We ran r2SCAN on ErNiAl₄ [Cmcm, orthorhombic] and found that its enthalpy of formation is -0.6 eV/atom.
When Cu₂PNS₂ [Cmc2₁, orthorhombic] is calculated with r2SCAN, the enthalpy of formation is -0.2 eV/atom.
When Pb7S2I3Br7 [Pm] is calculated with PBE, the enthalpy of formation is -0.8 eV/atom.
We ran r2SCAN on TlMn₂ScSe₄ [P3̄m1, trigonal] and found that its enthalpy of formation is -1.2 eV/atom.
When Cs₂SrMgBi₂ [Ibam, orthorhombic] is calculated with r2SCAN+rVV10, the enthalpy of formation is -0.8 eV/atom.
When LaCuZn [P6₃/mmc, hexagonal] (no spin) is calculated with r2SCAN, the enthalpy of formation is -0.3 eV/atom.
We ran PBE on YSc3Rh [Pbcm] and found that its enthalpy of formation is -0.4 eV/atom.
When ordered RbBr₀.₅Cl₀.₅ [R3̄m, rhombohedral] is calculated with r2SCAN+rVV10, the enthalpy of formation is -2.1 eV/atom.
When Ar2FeScF6 [Fm-3m] is calculated with r2SCAN+U, the enthalpy of formation is -2.6 eV/atom.
We ran r2SCAN+U on strontium zinc tungstate (Sr₂ZnWO₆) [C2/m, monoclinic] (no spin) and found that its enthalpy of formation is -2.7 eV/atom.
When LiNbN₂ [R3̄m, rhombohedral] is calculated with r2SCAN+rVV10, the enthalpy of formation is -1.1 eV/atom.
We ran r2SCAN on ScRh2Si [Fm-3m] and found that its enthalpy of formation is -1.0 eV/atom.
When Eu₂AsH₂ [P3̄m1, trigonal] is calculated with r2SCAN, the enthalpy of formation is -0.9 eV/atom.
When V₅C₂N₃ [I4/mmm, tetragonal] (no spin) is calculated with r2SCAN, the enthalpy of formation is -0.9 eV/atom.
When Tc₂MnB₃ [Cmcm, orthorhombic] is calculated with r2SCAN, the enthalpy of formation is -0.4 eV/atom.
We ran r2SCAN on KAg₆F₃ [R3̄m, rhombohedral] and found that its enthalpy of formation is -1.0 eV/atom.
We ran r2SCAN on AgPdF₆ [P1̄, triclinic] and found that its enthalpy of formation is -1.4 eV/atom.
When GdTcB₄ [Cmmm, orthorhombic] is calculated with r2SCAN, the enthalpy of formation is -0.6 eV/atom.
We ran r2SCAN+rVV10 on RbCa(OH)₃ [R3c, rhombohedral] and found that its enthalpy of formation is -1.8 eV/atom.
We ran r2SCAN+D4 on LiYP₂Se₆ [P3̄1c, trigonal] and found that its enthalpy of formation is -0.9 eV/atom.
We ran PBE on Ni₂SiP₂ [P4₂/nmc, tetragonal] and found that its enthalpy of formation is -0.3 eV/atom.
We ran r2SCAN+U on potassium hexafluoromolybdate(III) (K₃MoF₆) [Fm3̄m, cubic] and found that its enthalpy of formation is -2.9 eV/atom.
We ran r2SCAN on NaCuFe₂Se₄ [P2₁, monoclinic] and found that its enthalpy of formation is -0.5 eV/atom.
We ran PBE on LiPd7 [Fm-3m] and found that its enthalpy of formation is -0.2 eV/atom.
When Ti₆Mn₇H₂ [C2/m, monoclinic] is calculated with PBEsol, the enthalpy of formation is -0.3 eV/atom.
We ran r2SCAN on Sr2CdBr6 [R-3m] and found that its enthalpy of formation is -1.9 eV/atom.
We ran r2SCAN on GdRh6Zn3 [P6/mmm] and found that its enthalpy of formation is -0.3 eV/atom.
When Cd3PCl3 [P-3m1] is calculated with PBE, the enthalpy of formation is -0.8 eV/atom.
We ran r2SCAN on Ac2MnTcO6 [Pmna] and found that its enthalpy of formation is -2.8 eV/atom.
When CoPtO₄ [Pmn2₁, orthorhombic] is calculated with r2SCAN, the enthalpy of formation is -0.8 eV/atom.
When Cs3ScSb2 [Ibam] is calculated with r2SCAN, the enthalpy of formation is -0.8 eV/atom.
We ran r2SCAN on cadmium metatantalate (CdTa₂O₆) [P3̄1m, trigonal] and found that its enthalpy of formation is -2.7 eV/atom.